RuTi (space group Pm-3m), Cl hopping between interstitial positions, under 1 bar of Cl2, as if the solution stayed dilute and no compound formed by RPBE + harmonic transition-state theory on rescaled r2SCAN geometries and vibrations (remark: not checked against measurements) -> log10 permeability in atoms/(m·s) at 100 °C -67.5, log10 permeability in atoms/(m·s) at 400 °C -29.6, log10 permeability in atoms/(m·s) at 800 °C -11.9
a-HfO2 on a-InGa3Zn2O8, Hf atom (bonded to 6 O at 2.01 to 2.31 Å and 2 F at 2.24 to 2.52 Å; bonded to the added F; 0.2 Å into the amorphous HfO2 from the interface) at an O vacancy with added 2 F (charge 0; 1.4 Å into the amorphous HfO2 from the interface) in a stack by PBEsol ΔSCF on HSE06 geometries (remark: atoms' shifts narrowly missed their lab check; one small model of the interface; includes a wider rearrangement of the stack; the frozen core made Hf's shifts 21% too large in test molecules) -> Hf 4f BE shift vs. the same atom without the defect 0.27 eV, Hf 4f initial-state shift referenced to the same atom without the defect 0.25 eV, Hf 4f ΔBE, final-state part (with defect minus without, same atom) 0.02 eV